formula, space group, case, measured, method, result
wurtzite LiF, -, biaxially strained by -1% in the (112̄0) plane, "unstrained LiF (Fm-3m): band gap 13.6 eV (direct, at zone centre)", GW (G0W0@PBE), calculated band gap 12.03 eV
ThHg₂, P6₃/mmc, -, -, r²SCAN, N(E) within ~0.2 eV of EF 0.298 states/eV per atom